{"compound": "KTlO", "space_group": "#12", "system": "[100] axis strained uniaxially by -0.8%", "method": "LDA", "theoretical bandgap [eV]": 1.05}
{"compound": "R-Nb2O5", "method": "revPBE0", "theoretical bandgap [eV]": 4.57, "measured": "Nb2O5 (phase not stated): band gap 3.4 eV (approximate)"}
{"compound": "FeNi5", "space_group": "#47", "system": "sheared by +3.38% between the [001] and [010] axes", "method": "WC", "average DOS within approximately ±0.2 eV of the Fermi level [states/eV per atom]": 1.130, "electron spin polarization in an energy window around EF [%]": -68.92, "maximum local spin moment [μ_B]": 2.639}
{"compound": "TiSSe", "system": "sheet", "method": "HSE06", "remark": "doubtful", "E_vac − EF [eV]": 5.31}
{"compound": "FeB-type MnB", "space_group": "#62", "system": "(010) in-plane biaxial strain of +0.75%", "method": "r2SCAN-L", "average DOS within approximately ±0.2 eV of the Fermi level [states/eV per atom]": 0.352, "electron spin polarization in an energy window around EF [%]": 21.36, "maximum local spin moment [μ_B]": 2.150}
{"compound": "Cu4InGaAl2S8", "space_group": "#38", "system": "[100] axis strained uniaxially by -2%", "method": "SevenNet-l3i5 (machine-learned potential)", "atomic volume [A^3/atom]": 19.3}
{"compound": "Ge3Si2C", "space_group": "#156", "system": "under an applied pressure of 8 GPa", "method": "r2SCAN", "length of lattice vector a [Å]": 3.594, "length of lattice vector c [Å]": 18.14, "density [g cm⁻³]": 4.681, "average nearest-neighbor distance [Å]": 2.144, "shortest Si–X distance (X in the first shell) [Å]": 1.891, "longest center-to-vertex distance in the Si coordination polyhedron [Å]": 2.356}
{"compound": "LiVTe2", "space_group": "#194", "method": "optB88-vdW", "atomic volume [A^3/atom]": 21.9}
{"compound": "Zr2NiGeSi", "space_group": "#12", "system": "(001) in-plane biaxial strain of +1.2%", "method": "PBEsol", "average DOS within approximately ±0.2 eV of the Fermi level [states/eV per atom]": 0.568, "strain energy [meV atom⁻¹]": 3.878, "average in-plane stress (σxx + σyy)/2 (tensile > 0) [GPa]": 3.199}
{"compound": "BaSeI", "space_group": "#71", "method": "PET-MAD-S 1.6 (machine-learned potential)", "heat of formation [eV atom⁻¹]": -1.96}
{"compound": "NaAs3O4I2", "space_group": "#38", "system": "under an applied pressure of 2 GPa", "method": "TASK", "theoretical bandgap [eV]": 0.86}
{"compound": "ordered W0.5Mo0.5O3", "system": "sheet", "method": "LDA+SOC", "hole effective mass (harmonic mean over directions) [mₑ]": 1.196}